Simulation summary

formula  method  log10 k$_{fwd}$ (s⁻¹) at 200 °C  log10 k$_{fwd}$ (s⁻¹) at 300 °C  log10 k$_{fwd}$ (s⁻¹) at 400 °C  base-10 logarithm of the per-site reverse rate constant in s⁻¹ at 300 °C and unit coverages
the reaction CH3NC* → CH2NC* + H* on Mo(110)  harmonic transition-state theory on RPBE//rev-vdW-DF2  2.8  4.5  5.7  5.6